Calculated properties

According to HLE16, K3Ba6Bi2SbO3 in C2/m, monoclinic has a computed minimum direct band gap of 0.792 eV. According to HSE06, Pb4GeSe3Te2 in R-3m, rhombohedral has a computed minimum direct band gap of 0.685 eV and a m_h* (harmonic average over directions) of 0.116 m_e.